Simulation summary

Compound	Space group	Case	Method	Calculated band gap [eV]
(112̄0)-oriented trigonal La₆RhCo₂ surface	P3̄1m	3.5 Å film	HISS	0.0